DFT results

| Compound | Symmetry | System | Theory | Remark | Result | measured |
|---|---|---|---|---|---|---|
| PbCrF₅ | P2₁/c | - | PBE+U | - | maximum site-projected spin moment 2.910 μB | - |
| Al₅P₃As₂ | I4̄m2 | -0.75% biaxial strain in the (110) plane | r2SCAN | - | volume 21.3 Å³/atom | - |
| AlB5N6 | P-6m2 | - | LDA | doubtful: it includes the strain energy of another functional's geometry | formation enthalpy -0.93 eV atom⁻¹ | - |
| SiSn | P3m1 | - | optB88-vdW | - | density of states within about 0.2 eV of the Fermi energy 0.165 states/eV per atom | - |
| B5N2P3 | Imm2 | +3% biaxial strain in the (010) plane | PBEsol | - | elastic strain energy 25.68 meV per atom; average in-plane normal stress (+ tensile, − compressive) 14.46 GPa | - |
| K₂Sn₂PSb | P3m1 | - | PET-MAD-S 1.6 (machine-learned potential) | - | formation enthalpy -0.43 eV atom⁻¹ | - |
| WMoS4 | - | sheet, +2% uniaxial strain in its plane, at right angles to a shortest lattice vector | PBEsol | - | E_vac − E_CBM 4.16 eV | - |
| SnCdO2 | Aem2 | on the lattice of SnGeO2 | HSE06@PBE | - | theoretical minimum direct band gap 2.568 eV | - |
| SiC | P6̄m2 | - | PBE | - | ρ_calc 3.644 g cm⁻³; mean nearest-neighbour distance 2.095 angstrom; a-axis lattice constant 2.866 angstrom; c-axis length 2.568 angstrom; minimum nearest-neighbour distance for Si 2.095 angstrom | SiC (2H wurtzite, P63mc): density = 3.2 g/cm³ (single crystal, X-ray density, X-ray diffraction) |
| VHfTaC₃ | P3̄m1 | +0.8% uniaxial strain along [0001] | rev-vdW-DF2 | - | density of states within about 0.4 eV of the Fermi energy 0.345 states/eV per atom | - |
| NiPdIn₂ | C2/m | - | PBEsol | - | density of states within about 0.4 eV of the Fermi energy 0.447 states/eV per atom | - |
| HfZr₂VO₈ | I4̄2m | - | optB88-vdW | doubtful: it includes the strain energy of another functional's geometry | formation enthalpy -3.49 eV atom⁻¹ | - |